Calculated properties

We ran vdW-DF-cx on TaNb3Pt5 (space group Imm2, No. 44) (remark: doubtful: it includes the strain energy of another functional's geometry) and found that its ΔH_mix relative to Ta4Pt5 (I4/mmm) and Nb4Pt5 (I4/mmm) is -1.232 meV per atom.